Calculated properties

A Ga atom (bonded to 5 O at 1.88 to 2.08 Å) in a-InGaZnO4 model prepared by cooling at 3 K/ps (quenched structure 1, no defects) was studied in DFT-r2SCAN (remark: such values missed their lab check; a learned potential made the glass), where its quadrupole interaction constant C_Q of the ⁷¹Ga nucleus equals -8.8 MHz and its quadrupole asymmetry parameter η equals 0.70.